First-principles data

| Formula | Case | Functional | Change in volume [%] |
|---|---|---|---|
| tetragonal zircon BiVO₄ | pressurized to 3 GPa | PBEsol | -2.340 |